MgZnSe2 [P-4m2], Be replacing Mg (Be_Mg), an ordered alloy
functional: r2SCAN+rVV10
Q_Bader(Be), q = 0: 1.65 e